DFT results

tetragonal NbIr2Rh [P4/mmm, no. 123] by OFR2 (remark: doubtful: it includes the strain energy of another functional's geometry) => enthalpy of formation -0.6 eV/atom
trigonal AuCu5Sn6 [P-3m1, no. 164] by r²SCAN => enthalpy of formation 0.0 eV/atom